the gas-phase dissociative ionization e⁻ + ReH3 → ReH2⁺ + H + 2 e⁻ / r2SCAN-D4//ωB97X-D3(BJ) (remark: not checked against measurements; a ground state's spin is unsure) / thermochemical onset at 0 K: 10.23 eV
GaBr + H⁺ + 2e⁻ channel in the electron ionization of gas-phase GaHBr / CCSD(T)//ωB97X-D3(BJ) (remark: not checked against measurements) / thermochemical onset at 0 K: 14.56 eV
the gas-phase dissociative ionization e⁻ + MoO2HCl → MoO2H⁺ (rearranged) + Cl + 2 e⁻ / r2SCAN-D4//ωB97X-D3(BJ) (remark: not checked against measurements) / thermochemical onset at 0 K: 12.91 eV
gas-phase dissociative ionization e⁻ + AlMe2(O2CH) → AlMe2⁺ + O2CH + 2 e⁻ / r2SCAN-D4//ωB97X-D3(BJ) (remark: not checked against measurements) / thermochemical onset at 0 K: 11.92 eV
AlFBr + F⁺ + 2e⁻ channel in the electron ionization of gas-phase AlF2Br / r2SCAN-D4//ωB97X-D3(BJ) (remark: not checked against measurements) / thermochemical onset at 0 K: 23.96 eV
the gas-phase ion-pair formation e⁻ + TeBr2 → TeBr⁺ + Br⁻ + e⁻ / CCSD(T)//ωB97X-D3(BJ) (remark: not checked against measurements) / thermochemical onset at 0 K: 7.41 eV
O-loss channel forming Ta(NH2)2⁻ in DEA to gaseous TaO(NH2)2 / r2SCAN-D4//ωB97X-D3(BJ) (remark: not checked against measurements) / thermochemical onset at 0 K: 8.34 eV
gas-phase dissociative attachment (e + HCOOH → OH + HCO⁻), parent molecule: formic acid / ωB97M-V//ωB97X-D3(BJ) (remark: not checked against measurements) / thermochemical onset at 0 K: 4.29 eV
gas-phase ion-pair formation e⁻ + Sn(tBu) → Sn⁻ + tBu⁺ + e⁻ / r2SCAN-D4//ωB97X-D3(BJ) (remark: not checked against measurements) / thermochemical onset at 0 K: 6.99 eV
RuBr2⁺ + O + 2e⁻ channel in electron ionization of gaseous RuOBr2 / CCSD(T)//ωB97X-D3(BJ) (remark: not checked against measurements; some of this molecule's thresholds have a large triples correction; a ground state's spin is unsure; spin-contaminated) / thermochemical onset at 0 K: 13.79 eV
gas-phase dissociative electron attachment e⁻ + AuCl(CNMe) → Au(CNMe)⁻ (as loosely held pieces) + Cl, CNMe: methyl isocyanide / B2GP-PLYP-D3(BJ)//ωB97X-D3(BJ) (remark: not checked against measurements) / thermochemical onset at 0 K: 3.07 eV
gas-phase dissociative ionization e⁻ + MoCl4(OiPr) → MoCl3(OiPr)⁺ + Cl + 2 e⁻ / B2GP-PLYP-D3(BJ)//ωB97X-D3(BJ) (remark: not checked against measurements) / thermochemical onset at 0 K: 10.19 eV
H-loss channel forming SeCl⁻ in DEA to gaseous SeHCl / r2SCAN-D4//ωB97X-D3(BJ) (remark: not checked against measurements) / thermochemical onset at 0 K: 0.60 eV
SnH2Cl + H⁺ + 2e⁻ channel in the electron ionization of gas-phase SnH3Cl / ωB97M-V//ωB97X-D3(BJ) (remark: not checked against measurements) / thermochemical onset at 0 K: 16.59 eV
gas-phase dissociative ionization e⁻ + Ir(acac)3 → Ir(acac)2⁺ + acac + 2 e⁻, acac: acetylacetonato / PBE0-D3(BJ)//ωB97X-D3(BJ) (remark: not checked against measurements; an electronic state is unsure) / thermochemical onset at 0 K: 10.01 eV
B(OH) + Cl⁺ + 2e⁻ channel in the electron ionization of gas-phase BCl(OH) / r2SCAN-D4//ωB97X-D3(BJ) (remark: not checked against measurements) / thermochemical onset at 0 K: 16.57 eV